Calculated properties

Task: estimate the r2SCAN+rVV10 result for a surface Si atom (bonded to 3 O, and to O of the adsorbate; 3.0 Å below the adsorbate-free surface's top heavy atom) beside reacted acetone (inserted into a surface Si-O bond) on dehydrated a-SiO$_2$ surface carrying free OH groups (1.4 per nm²) alongside strained, exposed Si atoms (at a coverage of 0.69/nm²) (remark: one small patch, and a learned potential made the glass; the surface is metastable, as it has a lower form; other products may be lower).
Answer: minimum Si–O bond length 1.62 Å, longest Si–O bond length 1.63 Å and interatomic distance of the Si-O bond (substrate to adsorbate) 1.62 Å